Calculated properties

formula & system & theory & remark & impurity segregation energy with respect to the substitutional position in bulk Rh (negative = attractive) [eV] \\
\hline
F-doped Σ9 (114)[1-10] symmetric tilt grain boundary of fcc Rh & substitutional at a Rh site 0.7 Å from the GB plane, one solute per 1.23 nm² & r2SCAN & this method missed its lab check & -0.87 \\